According to harmonic transition-state theory on rev-vdW-DF2, the surface dissociation step CH3CCH* + * → CH2CCH* + H* on Hf/N-terminated HfN(100) (remark: this method missed its lab check on barriers) has a log10 of the forward rate constant in s⁻¹ (200 °C) of 1.8, a log10 of the forward rate constant in s⁻¹ (300 °C) of 3.6, a log10 of the forward rate constant in s⁻¹ (400 °C) of 4.9, a log10 of the backward rate constant in s⁻¹ (300 °C, per site at unit coverages) of 0.0 and a log10 of the reaction probability per collision from the gas (300 °C) of 0.0. According to harmonic transition-state theory on RPBE//rev-vdW-DF2, the reaction Ru(acac)2* + O* → Ru(acac)* + CH3C(O)2CHC(CH3)O* on Ru(10-11) (acac: acetylacetonate) (remark: the path may rise further; a much lower path may exist; only an estimate, as no saddle converged) has a log10 of the forward rate constant in s⁻¹ (200 °C, per site at unit coverages) of -11.5, a log10 of the forward rate constant in s⁻¹ (300 °C, per site at unit coverages) of -7.3 and a log10 of the forward rate constant in s⁻¹ (400 °C, per site at unit coverages) of -4.3.